First-principles data

formula  symmetry  case  functional  remark  result  expt.
SrRh2O6  P-31m  -  PBEsol  without LO-TO splitting  top optical phonon 615 cm⁻¹  -
L21 CeAu₂In  -  -  LDA  -  density of states within about 0.2 eV of the Fermi level 1.492 states/eV per atom; spin polarisation near the Fermi level 39.61 %; largest spin moment on one atom 0.383 μB  -
TiNbGa2As2  P4mm  on the lattice of TiNbSi2As2  rev-vdW-DF2  -  density of states within about 0.2 eV of the Fermi level 0.455 states/eV per atom  -
RbMgBiCl₆  #149  at p = 3 GPa  PBEsol  -  onset of strong absorption (10 per μm) 4.020 eV; reflectance at 589 nm 12.49 %; refractive index at 589 nm 2.093; extinction coefficient at 589 nm 0.000; refractive index at 193 nm 1.418; extinction coefficient at 193 nm 0.744  -
ordered Mg₀.₅Cd₀.₅CoTe₂  #119  -  PBEsol  -  density of states within about 0.2 eV of the Fermi level 0.830 states/eV per atom; spin polarisation near the Fermi level -29.85 %; largest spin moment on one atom 0.502 μB  -
α-yttrium pyrosilicate  -  uniaxial strain ∥ [001]: +1%  HSE06  -  computed band gap 6.55 eV  -
CrAu5  C2/m  -1% uniaxial strain along [001]  PBEsol  -  density of states within about 0.4 eV of the Fermi level 0.437 states/eV per atom; largest spin moment on one atom 3.520 μB; energy relative to the unstrained cell 0.735 meV/atom; uniaxial stress, positive in tension -1.341 GPa  -
strontium pyrotantalate  #12  at the lattice parameters of Sr₂Bi₂O₇  GW (G0W0 from HSE06)  -  computed smallest direct gap 6.385 eV  unstrained Sr2Ta2O7 (Cmcm): band gap = 4.5 eV
La₂AuCdSi₂  #187  -  PBEsol  -  density of states within about 0.2 eV of the Fermi level 0.853 states/eV per atom  -
MgCu4Sn-type MgLaNi₄  -  -  r²SCAN  -  volume 14.7 Å³ per atom  -
Sr₂NiCuP₂  #187  -  PET-OMat-S (machine-learned potential)  -  volume 20.5 Å³ per atom  -
MAX-phase niobium gallium carbide  -  uniaxial [0001] strain of +1%, laterally clamped  PBEsol  -  density of states within about 0.2 eV of the Fermi level 0.428 states/eV per atom; energy relative to the unstrained cell 1.330 meV/atom; uniaxial stress, positive in tension 2.874 GPa  -